First-principles data

When GaNi<sub>6</sub>Nb (space group P-6m2) is calculated with GGA-PBEsol, the lowest optical phonon at the zone centre (negative if imaginary) is 116.1 cm⁻¹, the resistivity from phonons at 300 K (in the basal plane) is 67.62 μΩ cm, the resistivity from phonons at 300 K (along c) is 27.08 μΩ cm, the electron-phonon coupling constant λ is 0.239 and the electrons' mean free path at 300 K is 7.424 nm.
We ran GGA-PBEsol on ZnAuLa<sub>2</sub>Si<sub>2</sub> (space group P-6m2) and found that its lowest optical phonon at the zone centre (negative if imaginary) is 24.16 cm⁻¹.
When Sb<sub>3</sub>Se<sub>2</sub> (space group R-3m) ((0001)-plane biaxial strain: -2.4%) is calculated with LDA, the lowest optical phonon at the zone centre (negative if imaginary) is 46.17 cm⁻¹.
When Ti<sub>4</sub>Se<sub>5</sub> (space group I4/m) is calculated with GFN1-xTB (tight binding), the lowest optical phonon at the zone centre (negative if imaginary) is 47.93 cm⁻¹.
When ordered Ge<sub>0.5</sub>Si<sub>2.5</sub>N<sub>4</sub> (space group F-43m) (external pressure of 6 GPa) is calculated with GGA-PBEsol, the lowest optical phonon at the zone centre (negative if imaginary) is 286.7 cm⁻¹, the mean lattice thermal conductivity at 300 K is 95.00 W/(m K) and the mean lattice thermal conductivity at 300 K with a single isotope of each element is 102.2 W/(m K).
We ran GGA-PBEsol on Mg3RhGa2 (space group Immm) (+1% uniaxial strain along [100]) and found that its lowest optical phonon at the zone centre (negative if imaginary) is 76.78 cm⁻¹.
When NiCrBaAs<sub>2</sub> (space group I-4m2) (external pressure of 16 GPa) is calculated with r²SCAN, the lowest optical phonon at the zone centre (negative if imaginary) is 124.9 cm⁻¹.
When Bi<sub>2</sub>OS<sub>2</sub> (space group P4/nmm) ((001)-plane biaxial strain: +2%) is calculated with HSE06+D3, the lowest optical phonon at the zone centre (negative if imaginary) is -85.65 cm⁻¹.
When Cd2Hg2Zn3Te7 (space group R3m) is calculated with PET-OMat-S (machine-learned potential), the lowest optical phonon at the zone centre (negative if imaginary) is 15.46 cm⁻¹.
When Ga<sub>8</sub>P<sub>4</sub>As<sub>3</sub>Sb (space group P3m1) is calculated with GFN1-xTB (tight binding), the lowest optical phonon at the zone centre (negative if imaginary) is 24.32 cm⁻¹.
We ran GGA-PBEsol on barium hexafluoroplumbate (space group R-3m) and found that its lowest optical phonon at the zone centre (negative if imaginary) is -53.76 cm⁻¹.
We ran rVV10 on Ga6Se5S (space group P3m1) (+2.4% uniaxial strain along [1-100], other dimensions held) and found that its lowest optical phonon at the zone centre (negative if imaginary) is 15.51 cm⁻¹.
When Ga5AlP4As2 (space group P3m1) is calculated with PET-MAD-S 1.6 (machine-learned potential), the lowest optical phonon at the zone centre (negative if imaginary) is 40.81 cm⁻¹, the mean lattice thermal conductivity at 300 K is 28.25 W/(m K), the lattice thermal conductivity across the c axis at 300 K is 32.99 W/(m K), the lattice thermal conductivity along the c axis at 300 K is 18.77 W/(m K) and the mean lattice thermal conductivity at 300 K with a single isotope of each element is 29.01 W/(m K).
When Sn<sub>3</sub>Si<sub>2</sub>Ge (space group Imm2) (-1.5% biaxial strain parallel to (001), zero out-of-plane strain) is calculated with LDA, the lowest optical phonon at the zone centre (negative if imaginary) is 61.56 cm⁻¹.
We ran rigid-ion Morse (force field) on zinc metastannate (space group Amm2) and found that its lowest optical phonon at the zone centre (negative if imaginary) is -56.89 cm⁻¹.
We ran SevenNet-0 (machine-learned potential) on In<sub>2</sub>Au<sub>2</sub>MgSr (space group P-3m1) and found that its lowest optical phonon at the zone centre (negative if imaginary) is 29.10 cm⁻¹.